Calculations on FeCoPtNi (Pmmm) (-0.75% uniaxial strain along [010]) with GGA-PBEsol yield a longest Ni–neighbour distance in the first coordination sphere of 2.583 angstrom and a mean transverse strain ε_trans of 0.285 %. With GGA-PBE, we obtain for PtNiSi2 (#31) (+1.6% (100) biaxial strain) a longest Ni–neighbour distance in the first coordination sphere of 2.854 angstrom and a perpendicular strain ε⊥ along the (100) normal of -2.062 %. Calculations on NiSi (Pmmn) (+1.5% biaxial strain in the (001) plane) with GGA-PBE yield a longest Ni–neighbour distance in the first coordination sphere of 2.701 angstrom and a perpendicular strain ε⊥ along the (001) normal of -0.810 %. With GGA-PBE, we obtain for delta-TaNi3 (uniaxial strain ε = -3.6% along [010]) a longest Ni–neighbour distance in the first coordination sphere of 2.712 angstrom and a mean transverse strain ε_trans of 0.993 %. Calculations on PdNi3 (Cmmm) with GGA-PBE yield a longest Ni–neighbour distance in the first coordination sphere of 2.620 angstrom. With GGA-PBE, we obtain for Co3Pd2Ni3 (#6) (-2% (001) biaxial strain) a longest Ni–neighbour distance in the first coordination sphere of 2.660 angstrom and a perpendicular strain ε⊥ along the (001) normal of 1.512 %. Calculations on VNiCu (#44) (uniaxial strain ε = -3% along [001]) with GGA-PBEsol yield a longest Ni–neighbour distance in the first coordination sphere of 2.547 angstrom and a mean transverse strain ε_trans of 0.832 %. With GGA-PBEsol, we obtain for La3Ni4Si4 (#71) (+0.5% (001) biaxial strain) a longest Ni–neighbour distance in the first coordination sphere of 2.356 angstrom and a perpendicular strain ε⊥ along the (001) normal of -0.491 %. Calculations on FeCoPdNi (Pmmm) with GGA-PBEsol yield a longest Ni–neighbour distance in the first coordination sphere of 2.571 angstrom. Calculations on TiNiGe (#62) (P = 9 GPa) with GGA-PBEsol yield a longest Ni–neighbour distance in the first coordination sphere of 2.906 angstrom and a volume change of -4.502 %. Calculations on Ag2Cu3NiSn2 (Pm) (-4.5% uniaxial strain along [010]) with GGA-PBE yield a longest Ni–neighbour distance in the first coordination sphere of 3.294 angstrom and a mean transverse strain ε_trans of 2.366 %. Calculations on PtNi3GeSi3 (#6) (P = 2 GPa) with GGA-PBEsol yield a longest Ni–neighbour distance in the first coordination sphere of 2.796 angstrom and a volume change of -1.094 %. With GGA-PBE, we obtain for Ni2InSb (Pmma) a longest Ni–neighbour distance in the first coordination sphere of 2.649 angstrom. Calculations on NiPS3 (#12) (-1% (001) biaxial strain) with PBE+D3(BJ) yield a longest Ni–neighbour distance in the first coordination sphere of 2.398 angstrom and a perpendicular strain ε⊥ along the (001) normal of 0.427 %. Calculations on Pt3NiGe2Si2 (#6) (uniaxial strain ε = +2.4% along [010]) with GGA-PBE yield a longest Ni–neighbour distance in the first coordination sphere of 3.004 angstrom and a mean transverse strain ε_trans of -0.828 %. With GGA-PBEsol, we obtain for Mn2FeNi9 (Cmmm) a longest Ni–neighbour distance in the first coordination sphere of 2.494 angstrom. Calculations on NiPt (#3) (uniaxial strain ε = -0.8% along [001]) with GGA-PBE yield a longest Ni–neighbour distance in the first coordination sphere of 2.778 angstrom and a mean transverse strain ε_trans of 0.249 %. Calculations on PdNi7Si8 (#8) (-2% (001) biaxial strain) with GGA-PBEsol yield a longest Ni–neighbour distance in the first coordination sphere of 2.754 angstrom and a perpendicular strain ε⊥ along the (001) normal of 2.199 %. Calculations on CoNiSi4 (C2/m) (-2.4% biaxial strain in the (001) plane) with GGA-PBEsol yield a longest Ni–neighbour distance in the first coordination sphere of 2.340 angstrom and a perpendicular strain ε⊥ along the (001) normal of 2.492 %. Calculations on Au2Ni3Sn2 (#8) (uniaxial strain ε = -1.6% along [010]) with GGA-PBE yield a longest Ni–neighbour distance in the first coordination sphere of 2.798 angstrom and a mean transverse strain ε_trans of 0.682 %. With GGA-PBEsol, we obtain for CoNi3Ge4 (Pm) (-1% uniaxial strain along [001]) a longest Ni–neighbour distance in the first coordination sphere of 2.768 angstrom and a mean transverse strain ε_trans of 0.340 %. Calculations on Fe4Ni3 (Immm) (-1.2% biaxial strain in the (001) plane) with GGA-PBEsol yield a longest Ni–neighbour distance in the first coordination sphere of 2.574 angstrom and a perpendicular strain ε⊥ along the (001) normal of 0.791 %. With GGA-PBE, we obtain for HfNiSi2 (#31) (uniaxial strain ε = +0.75% along [100]) a longest Ni–neighbour distance in the first coordination sphere of 2.594 angstrom and a mean transverse strain ε_trans of -0.275 %. With GGA-PBEsol, we obtain for MnFe2Ni9 (#65) a longest Ni–neighbour distance in the first coordination sphere of 2.506 angstrom. With GGA-PBEsol, we obtain for Co2PtPd2Ni3 (#25) a longest Ni–neighbour distance in the first coordination sphere of 2.666 angstrom. With GGA-PBEsol, we obtain for Co2Ni3Si10 (#71) (+2% (001) biaxial strain) a longest Ni–neighbour distance in the first coordination sphere of 2.364 angstrom and a perpendicular strain ε⊥ along the (001) normal of -1.447 %. With GGA-PBEsol, we obtain for Co3Ni2Cu3Al8 (#25) a longest Ni–neighbour distance in the first coordination sphere of 2.962 angstrom. With GGA-PBE, we obtain for Co3Ni2Si10 (#12) (-1.2% (001) biaxial strain) a longest Ni–neighbour distance in the first coordination sphere of 2.365 angstrom and a perpendicular strain ε⊥ along the (001) normal of 1.257 %. With GGA-PBE, we obtain for Fe4Co3Ni (Cmmm) (+1.5% uniaxial strain along [010]) a longest Ni–neighbour distance in the first coordination sphere of 2.857 angstrom and a mean transverse strain ε_trans of -0.636 %. Calculations on NiAuSn8 (#21) with GGA-PBEsol yield a longest Ni–neighbour distance in the first coordination sphere of 2.698 angstrom. With r²SCAN, we obtain for Ru2CoNiSi8 (Cm) (-2% uniaxial strain along [001]) a longest Ni–neighbour distance in the first coordination sphere of 2.386 angstrom and a mean transverse strain ε_trans of 0.739 %. Calculations on MnFeCo2Ni4 (#25) (+1.5% (001) biaxial strain) with GGA-PBEsol yield a longest Ni–neighbour distance in the first coordination sphere of 2.501 angstrom and a perpendicular strain ε⊥ along the (001) normal of -1.673 %.